Simulation summary

Formula & System & Theory & Greatest force pulling the TiO back [eV/Å] & Rise of the TiO at the greatest force [Å] & Angle of its flight from the normal (as the TiO comes clear) [degrees] & Kinetic energy of its lateral motion (as the TiO comes clear) [eV] & Kinetic energy of its rotation and vibration (as the TiO comes clear) [eV] & Kinetic energy of the slab (as the TiO comes clear) [eV] \\
\hline
initially bare TiN(100), with N replaced by O at 5.6 per nm² & recoil ejection of TiO from the surface, outward-normal kick to the whole TiO group incl. shared ligands, 3 Ti-N, 1 Ti-O and 4 O-Ti bonds to the surface, Ti 0.27 Å below the highest atom, 0.71 nm² cell, 0 K, one trajectory, 11.17 eV recoil & r²SCAN molecular dynamics & 4.51 & 1.56 & 30 & 0.25 & 0.78 & 0.67 \\